Crystal	Symmetry	Case	Functional	Remark	Isotropic hyperfine coupling constant of ⁶⁷Zn [MHz]	Axial hyperfine parameter b(⁶⁷Zn) (where A∥ = a + 2b) [MHz]
zincite (OZn)	-	arsenic atom occupying a zinc lattice site, charge +2, spin 1/2, about C3v symmetry, nucleus: Zn with 4 O at 1.96 to 1.99 Å, 5.63 Å from the atom with the most spin, mean of 3 alike	DFT-HSE06	this charge is never the stable one; the isotropic part lacks core polarization	0.74	0.06
GaInO$_{4}$Zn	P2/m	lithium–nitrogen defect pair (Li$_\text{Zn}$–N$_\text{O}$), Ga and Zn ordered in rows, charge +3, spin 1/2, on the O site with 2 Ga and 2 Zn at a mean 1.99 Å, about C1 symmetry, nucleus: Zn with 4 O at 1.93 to 2.16 Å, 3.01 Å from the atom with the most spin	DFT-HSE06	the isotropic part lacks core polarization	-1.17	0.27